Computed values

Formula	Theory	Remark	Formation energy relative to CH4(g), NH3(g) and H2(g) [eV]
CHNC(CH3)NC adsorbed on Ru(0001)	rev-vdW-DF2	this method missed its lab check	4.21